DFT results

LiLaSb₂ (lithium lanthanum antimonide) in P4/nmm, no. 129, ε_biax = -1.5% in the (001) plane by DFT-PBEsol -> lattice constant a 4.276 Å, lattice constant c 11.10 Å, density 6.373 g/cm³, mean distance to the nearest neighbour 2.957 Å, shortest distance from La to its first shell of neighbours 3.238 Å, longest distance from La to its first shell of neighbours 3.633 Å
barium ferromolybdate (Ba₂FeMoO₆) in I4/mmm, no. 139 by DFT-PBEsol -> lattice constant a 5.691 Å, lattice constant c 8.034 Å, density 6.669 g/cm³, mean distance to the nearest neighbour 2.138 Å; vs experiment: a = 5.71, c = 8.069 Å (tetragonal double perovskite, 290 K, neutron diffraction)
EuNdSi₉ (europium neodymium silicide) in Pmmn, no. 59 by PBE+U -> lattice constant a 3.804 Å, lattice constant b 9.050 Å, lattice constant c 12.43 Å
RhCo2 in C2/m, -2% uniaxial strain along [010] by DFT-PBEsol -> lattice constant a 13.16 Å, lattice constant b 2.516 Å, lattice constant c 4.399 Å, density 10.64 g/cm³, mean distance to the nearest neighbour 2.471 Å, shortest distance from Rh to its first shell of neighbours 2.513 Å
PdPtSe₄O₁₀ in P1̄, no. 2 by rVV10 -> lattice constant a 5.762 Å, lattice constant b 6.721 Å, lattice constant c 7.074 Å, density 5.437 g/cm³, mean distance to the nearest neighbour 1.788 Å
ZrSiC2 in R3m, +2.25% uniaxial strain along [0001] by DFT-r2SCAN -> lattice constant a 3.291 Å, lattice constant c 17.28 Å, density 4.406 g/cm³, mean distance to the nearest neighbour 1.989 Å, shortest distance from Zr to its first shell of neighbours 2.125 Å, longest distance from Zr to its first shell of neighbours 2.301 Å
CdI2-type palladium ditelluride, at p = 2 GPa by DFT-r2SCAN -> lattice constant a 4.042 Å, lattice constant c 5.130 Å, density 8.275 g/cm³, mean distance to the nearest neighbour 2.708 Å, shortest distance from Pd to its first shell of neighbours 2.708 Å, longest distance from Pd to its first shell of neighbours 2.708 Å; vs experiment: PdTe2 (Cd(OH)2 (C6) type, P-3m1) at ambient pressure: density = 8.33 g/cm³ (single crystal, pycnometry); PdTe2 (Cd(OH)2 type, P-3m1) at ambient pressure: a = 4.037, c = 5.126 Å (293 K, X-ray powder diffraction)
B2NP in P-6m2, at 1.5 GPa by r²SCAN+rVV10 -> lattice constant a 2.902 Å, lattice constant c 6.892 Å, density 2.200 g/cm³, mean distance to the nearest neighbour 1.676 Å, shortest distance from N to its first shell of neighbours 1.676 Å, longest distance from N to its first shell of neighbours 1.676 Å
InAlO3 in P63/mmc, at 1.5 GPa by DFT-PBEsol -> lattice constant a 3.248 Å, lattice constant c 11.88 Å, density 5.810 g/cm³, mean distance to the nearest neighbour 1.935 Å, shortest distance from O to its first shell of neighbours 1.875 Å, longest distance from O to its first shell of neighbours 1.879 Å
anatase-type zirconium dioxide in I4₁/amd, no. 141, ε_biax = -1% in the (110) plane by DFT-PBEsol -> lattice constant a 4.007 Å, lattice constant c 10.55 Å, density 4.831 g/cm³, mean distance to the nearest neighbour 2.065 Å, shortest distance from O to its first shell of neighbours 2.065 Å, longest distance from O to its first shell of neighbours 2.137 Å; vs experiment: unstrained ZrO2 (phase not stated): density = 5.7 g/cm³ (298 K)
β-quartz silicon dioxide, uniaxial strain ∥ [11̄00]: +0.75% by DFT-PBEsol -> lattice constant a 5.113 Å, lattice constant c 5.545 Å, density 2.394 g/cm³, mean distance to the nearest neighbour 1.618 Å, shortest distance from Si to its first shell of neighbours 1.617 Å, longest distance from Si to its first shell of neighbours 1.618 Å; vs experiment: unstrained SiO2 (β-quartz, P6222): a = 5.01, c = 5.47 Å (high-temperature phase), density = 2.53 g/cm³ (high-temperature form)
Ba₂LaSbO₆ in C2/m, no. 12, at p = 12 GPa by DFT-PBEsol -> lattice constant a 10.24 Å, lattice constant b 5.887 Å, lattice constant c 6.019 Å, density 7.086 g/cm³, mean distance to the nearest neighbour 2.135 Å, shortest distance from La to its first shell of neighbours 2.283 Å
In2AlGaO6 in Cm by DFT-PBEsol -> lattice constant a 12.13 Å, lattice constant b 3.125 Å, lattice constant c 6.393 Å, density 6.027 g/cm³, mean distance to the nearest neighbour 1.935 Å, β of the conventional cell 106.3 °
Li₂MgMn₃O₈ (lithium magnesium manganese oxide) in R3̄m, no. 166, uniaxial strain ∥ [0001]: +1.2% by DFT-PBEsol -> lattice constant a 5.695 Å, lattice constant c 14.68 Å, density 4.000 g/cm³, mean distance to the nearest neighbour 1.911 Å, shortest distance from Mn to its first shell of neighbours 1.891 Å, longest distance from Mn to its first shell of neighbours 1.933 Å
ordered Ge₀.₂₅Si₀.₇₅O₂ in P3m1, no. 156 by DFT-PBE -> lattice constant a 5.362 Å, lattice constant c 8.783 Å, density 2.163 g/cm³, mean distance to the nearest neighbour 1.623 Å
aluminum oxide (Al₂O₃) in R3m, no. 160 by DFT-r2SCAN -> lattice constant a 3.003 Å, lattice constant c 17.34 Å, density 3.751 g/cm³, mean distance to the nearest neighbour 1.864 Å; vs experiment: Al2O3 (corundum, R-3c): density = 3.9 g/cm³ (sapphire)